First-principles data

| compound | symmetry | case | functional | r2SCAN+rVV10 work of adhesion W_ad with Mg(0001) [J/m^2] | r2SCAN+rVV10 wetting ratio with Mg(0001) | interface energy with Mg(0001) (r2SCAN+rVV10) [J/m^2] |
|---|---|---|---|---|---|---|
| LiPaN2 | I41/amd | partner: Mg(0001) | r²SCAN+rVV10 | 0.89 | 0.63 | 0.98 |